[HSE06 hybrid DFT] Fe4Pt3Pd [C2/m]: calculated band gap = 0.00 eV
[SCAN+rVV10] Hf3Mn2Pd [P4/mmm], (110) plane strained biaxially by -1%: calculated band gap = 0.00 eV
[PBE0@PBE] wurtzite AlAs [P63mc], ε = +2% along [0001], all other strain components zero: calculated band gap = 2.89 eV [experimental value: unstrained AlAs (cubic, F-43m): band gap = 2.16 eV (indirect)]
[DFT (PBEsol)] Nb2SC MAX phase [P63/mmc]: calculated band gap = 0.00 eV [experimental value: band gap = 0 eV (a metal, no gap)]
[GW (G0W0 from PBE)] C4H6Cl10Ge4 [P-1]: calculated band gap = 6.56 eV
[r2SCAN meta-GGA] yavapaiite-type SrGeP2O8 [C2/m], (001) plane strained biaxially by -1.2%: calculated band gap = 5.41 eV
[HSE06 hybrid DFT] Au8Ag [I4/mmm], uniaxial [110] strain of +0.5%: calculated band gap = 0.00 eV
[vdW-DF-C09] Rh3IrAl4 [P4/mmm], under 10 GPa: calculated band gap = 0.00 eV
[AM05] Cd2SnS3 [Immm]: calculated band gap = 0.00 eV
[HSE03] FeCoPd4Ni10 [C2/m], uniaxial [010] strain of +0.5%: calculated band gap = 0.00 eV
[r2SCAN meta-GGA] AlAsS4 [I-4]: calculated band gap = 2.02 eV
[DFT (PBEsol)] Pd3Si4 [C2/m], (100) plane strained biaxially by +1%: calculated band gap = 0.00 eV
[evGW@r2SCAN] RbHg2ScTe4 [I222]: calculated band gap = 2.99 eV
[HSE06 hybrid DFT] Nb5CN4 [R-3m], under 5 GPa: calculated band gap = 0.00 eV
[HSE06+D3] C4H6N4O3Se2 [P-1]: calculated band gap = 4.36 eV
[HSE06 hybrid DFT] Sr2Cr2O5 [Pmmm]: calculated band gap = 0.00 eV
[HSE06 hybrid DFT] PtSbSe [Pmn21]: calculated band gap = 0.00 eV
[HSE06 hybrid DFT] Co3Cu [Pmmn]: calculated band gap = 0.00 eV
[r2SCANh] Cu2HgSiS4 [I-42m], under 6 GPa: calculated band gap = 1.63 eV
[DFT-LDA] Fe3AlSiGe [P4/nmm]: calculated band gap = 0.00 eV
[r2SCAN0] Y6WS12 [R-3], (0001) plane strained biaxially by -2.4%: calculated band gap = 2.04 eV
[DFT (PBEsol)] Nb3AlN2 [P63/mmc], (0001) plane strained biaxially by -3%: calculated band gap = 0.00 eV
[HISS] UBiTe [P4/nmm], (001) plane strained biaxially by +1%: calculated band gap = 0.00 eV
[ωB97X] CrN2 [P-6m2]: calculated band gap = 3.92 eV